Task: estimate the scalar-relativistic r2SCAN result for an isolated pair of neutral Mn and Cs atoms (lowest electronic state found, classical scattering by the repulsive part of the potential, Mn striking Cs at rest, by laboratory energy) (remark: not checked against measurements).
Answer: −(1/N)(dE/dx)_n at E = 141 eV 264 eV Å², −(1/N)(dE/dx)_n at E = 424 eV 491 eV Å², −(1/N)(dE/dx)_n at E = 1413 eV 881 eV Å² and −(1/N)(dE/dx)_n at E = 4240 eV 1390 eV Å²

Task: estimate the scalar-relativistic r2SCAN result for an isolated pair of neutral Rb and Y atoms (lowest electronic state found, classical scattering by the repulsive part of the potential, Rb striking Y at rest, by laboratory energy) (remark: not checked against measurements).
Answer: −(1/N)(dE/dx)_n at E = 196 eV 511 eV Å², −(1/N)(dE/dx)_n at E = 588 eV 915 eV Å², −(1/N)(dE/dx)_n at E = 1961 eV 1560 eV Å² and −(1/N)(dE/dx)_n at E = 5884 eV 2440 eV Å²

Task: estimate the scalar-relativistic r2SCAN result for an isolated pair of neutral Tc and Pt atoms (lowest electronic state found, classical scattering by the repulsive part of the potential, Pt striking Tc at rest, by laboratory energy) (remark: not checked against measurements).
Answer: −(1/N)(dE/dx)_n at E = 299 eV 658 eV Å², −(1/N)(dE/dx)_n at E = 898 eV 1340 eV Å², −(1/N)(dE/dx)_n at E = 2993 eV 2670 eV Å² and −(1/N)(dE/dx)_n at E = 8978 eV 4520 eV Å²

Task: estimate the scalar-relativistic r2SCAN result for the C–Pd pair (neutral atoms, isolated) (lowest electronic state obtained, classical binary collision, repulsive part of the potential only, carbon on palladium at rest, incident energy in the lab frame) (remark: not checked against measurements).
Answer: −(1/N)(dE/dx)_n at E = 111 eV 47.2 eV Å², −(1/N)(dE/dx)_n at E = 334 eV 87.6 eV Å², −(1/N)(dE/dx)_n at E = 1113 eV 143 eV Å² and −(1/N)(dE/dx)_n at E = 3339 eV 189 eV Å²

Task: estimate the scalar-relativistic r2SCAN result for the C–Zn pair (neutral atoms, isolated) (lowest electronic state obtained, classical binary collision, repulsive part of the potential only, zinc on carbon at rest, incident energy in the lab frame) (remark: not checked against measurements).
Answer: −(1/N)(dE/dx)_n at E = 644 eV 342 eV Å², −(1/N)(dE/dx)_n at E = 1933 eV 567 eV Å², −(1/N)(dE/dx)_n at E = 6443 eV 901 eV Å² and −(1/N)(dE/dx)_n at E = 19330 eV 1110 eV Å²

Q: What does scalar-relativistic r2SCAN give for the Ge–Ta pair (neutral atoms, isolated) (lowest electronic state obtained, classical binary collision, repulsive part of the potential only, germanium on tantalum at rest, incident energy in the lab frame) (remark: not checked against measurements)?
A: The −(1/N)(dE/dx)_n at E = 140 eV is 260 eV Å², the −(1/N)(dE/dx)_n at E = 420 eV is 502 eV Å², the −(1/N)(dE/dx)_n at E = 1401 eV is 949 eV Å² and the −(1/N)(dE/dx)_n at E = 4204 eV is 1600 eV Å².

Task: estimate the scalar-relativistic r2SCAN result for the N–Si pair (neutral atoms, isolated) (lowest electronic state obtained, classical binary collision, repulsive part of the potential only, silicon on nitrogen at rest, incident energy in the lab frame) (remark: not checked against measurements; the basis may hold a barely bound electron too tightly).
Answer: −(1/N)(dE/dx)_n at E = 9015 eV 624 eV Å²

Task: estimate the scalar-relativistic r2SCAN result for the Si–Y pair (neutral atoms, isolated) (lowest electronic state obtained, classical binary collision, repulsive part of the potential only, silicon on yttrium at rest, incident energy in the lab frame) (remark: not checked against measurements).
Answer: −(1/N)(dE/dx)_n at E = 132 eV 189 eV Å², −(1/N)(dE/dx)_n at E = 395 eV 327 eV Å², −(1/N)(dE/dx)_n at E = 1316 eV 516 eV Å² and −(1/N)(dE/dx)_n at E = 3948 eV 728 eV Å²

Q: What does scalar-relativistic r2SCAN give for an isolated pair of neutral Cl and Ga atoms (lowest electronic state found, classical scattering by the repulsive part of the potential, Ga striking Cl at rest, by laboratory energy) (remark: not checked against measurements)?
A: The −(1/N)(dE/dx)_n at E = 297 eV is 443 eV Å², the −(1/N)(dE/dx)_n at E = 890 eV is 772 eV Å², the −(1/N)(dE/dx)_n at E = 2967 eV is 1340 eV Å² and the −(1/N)(dE/dx)_n at E = 8900 eV is 1920 eV Å².

Task: estimate the scalar-relativistic r2SCAN result for the B–Rb pair (neutral atoms, isolated) (lowest electronic state obtained, classical binary collision, repulsive part of the potential only, boron on rubidium at rest, incident energy in the lab frame) (remark: not checked against measurements).
Answer: −(1/N)(dE/dx)_n at E = 113 eV 57.3 eV Å², −(1/N)(dE/dx)_n at E = 338 eV 90.8 eV Å², −(1/N)(dE/dx)_n at E = 1126 eV 131 eV Å² and −(1/N)(dE/dx)_n at E = 3379 eV 159 eV Å²

Task: estimate the scalar-relativistic r2SCAN result for an isolated pair of neutral I and Cs atoms (lowest electronic state found, classical scattering by the repulsive part of the potential, I striking Cs at rest, by laboratory energy) (remark: not checked against measurements).
Answer: −(1/N)(dE/dx)_n at E = 195 eV 664 eV Å², −(1/N)(dE/dx)_n at E = 586 eV 1200 eV Å², −(1/N)(dE/dx)_n at E = 1955 eV 2150 eV Å² and −(1/N)(dE/dx)_n at E = 5865 eV 3380 eV Å²

Q: What does scalar-relativistic r2SCAN give for the Ar–Pt pair (neutral atoms, isolated) (lowest electronic state obtained, classical binary collision, repulsive part of the potential only, argon on platinum at rest, incident energy in the lab frame) (remark: not checked against measurements)?
A: The −(1/N)(dE/dx)_n at E = 120 eV is 142 eV Å², the −(1/N)(dE/dx)_n at E = 361 eV is 271 eV Å², the −(1/N)(dE/dx)_n at E = 1205 eV is 500 eV Å² and the −(1/N)(dE/dx)_n at E = 3614 eV is 776 eV Å².

Q: What does scalar-relativistic r2SCAN give for an isolated neutral Au–Au atom pair (lowest electronic state found, classical scattering by the repulsive part of the potential, Au striking Au at rest, by laboratory energy) (remark: not checked against measurements)?
A: The −(1/N)(dE/dx)_n at E = 200 eV is 593 eV Å², the −(1/N)(dE/dx)_n at E = 600 eV is 1190 eV Å², the −(1/N)(dE/dx)_n at E = 2000 eV is 2340 eV Å² and the −(1/N)(dE/dx)_n at E = 6000 eV is 4090 eV Å².

Q: What does scalar-relativistic r2SCAN give for the C–Co pair (neutral atoms, isolated) (lowest electronic state obtained, classical binary collision, repulsive part of the potential only, cobalt on carbon at rest, incident energy in the lab frame) (remark: not checked against measurements)?
A: The −(1/N)(dE/dx)_n at E = 591 eV is 289 eV Å², the −(1/N)(dE/dx)_n at E = 1772 eV is 523 eV Å², the −(1/N)(dE/dx)_n at E = 5907 eV is 826 eV Å² and the −(1/N)(dE/dx)_n at E = 17720 eV is 1020 eV Å².

Task: estimate the scalar-relativistic r2SCAN result for an isolated pair of neutral Pd and Bi atoms (lowest electronic state found, classical scattering by the repulsive part of the potential, Pd striking Bi at rest, by laboratory energy) (remark: not checked against measurements).
Answer: −(1/N)(dE/dx)_n at E = 151 eV 389 eV Å², −(1/N)(dE/dx)_n at E = 453 eV 774 eV Å², −(1/N)(dE/dx)_n at E = 1509 eV 1490 eV Å² and −(1/N)(dE/dx)_n at E = 4528 eV 2500 eV Å²

Task: estimate the scalar-relativistic r2SCAN result for the Sb–I pair (neutral atoms, isolated) (lowest electronic state obtained, classical binary collision, repulsive part of the potential only, antimony on iodine at rest, incident energy in the lab frame) (remark: not checked against measurements).
Answer: −(1/N)(dE/dx)_n at E = 196 eV 587 eV Å², −(1/N)(dE/dx)_n at E = 588 eV 1110 eV Å², −(1/N)(dE/dx)_n at E = 1959 eV 2100 eV Å² and −(1/N)(dE/dx)_n at E = 5878 eV 3350 eV Å²